DFT results

tetragonal ditantalum silicide (space group I4/mcm, No. 140), (110)-plane biaxial strain: +2.4%, cell clamped out of plane; r²SCAN+rVV10; density of electronic states g(E) within roughly 0.2 eV on either side of the Fermi level: 0.517 states/eV per atom
tetragonal palladium zinc selenide Pd₅ZnSe (space group P4/mmm, No. 123); LDA; ΔHf: -0.3 eV atom⁻¹
tetragonal intermetallic Mg₂PtAg (space group P4/mmm, No. 123); SevenNet-l3i5 (machine-learned potential); stiffness matrix element C44: 36.39 GPa; Hill-averaged Poisson ratio: 0.413; longitudinal wave speed cL in a polycrystal: 3.745 km/s; polycrystalline transverse sound velocity: 1.443 km/s; Debye temperature (elastic): 189.1 K
tetragonal lanthanum nickel oxide La₂NiO₂ (space group I4/mmm, No. 139); HSE06; V/N: 17 Å³ per atom
trigonal zirconium molybdenum aluminum nitride ZrMo₂AlN₄ (space group P3m1, No. 156); MS1; density of electronic states g(E) within roughly 0.2 eV on either side of the Fermi level: 0.404 states/eV per atom
rhombohedral SnGeIn₂S₅ (space group R3m, No. 160); optB88-vdW; V/N: 24 Å³ per atom
cubic intermetallic RhAgCu₂ (space group Fm-3m, No. 225); PET-MAD-S 1.6 (machine-learned potential); V/N: 13 Å³ per atom
monoclinic Pb₃GeSSe₃ (space group Cm, No. 8), keeping the Pb₃SnSSe₃ lattice; r2SCAN; computed band gap: 0.9 eV
YRu2GeSi (space group I4mm); r2SCAN; lowest zone-centre optic mode frequency (negative when imaginary): 126.1 1/cm
monoclinic tungsten trioxide (space group P2₁/c, No. 14); HSE06; computed band gap: 3.0 eV; vs measured: WO3 (phase not stated): band gap = 2.8 eV (orthorhombic)
monoclinic niobium carbide Nb₄C₃ (space group C2/m, No. 12); r2SCAN; density of electronic states g(E) within roughly 0.2 eV on either side of the Fermi level: 0.386 states/eV per atom
tetragonal barium iridium rhodium carbide BaIrRhC₂ (space group I-4m2, No. 119); HSE06; computed band gap: 0.0 eV
cubic magnesium hafnium oxide Mg₂HfO₄ (space group Fd-3m, No. 227), P = 8 GPa; DD-PBE0; computed band gap: 7.4 eV
tetragonal intermetallic ScIn₃ (space group I4/mmm, No. 139), keeping the YIn₃ lattice; r2SCAN; basal-plane resistivity scaling figure of merit (ρ0λ): 12.05 10⁻¹⁶ Ω m²; c-axis resistivity–mean free path product: 10.00 10⁻¹⁶ Ω m²
orthorhombic barium magnesium telluride BaMgTe₂ (space group Cmcm, No. 63); GW (G₀W₀@PBEsol); computed band gap: 2.3 eV
LaScS3 (space group Cmcm), on the lattice of LaYS3; DD-RSH-CAM; computed band gap: 1.8 eV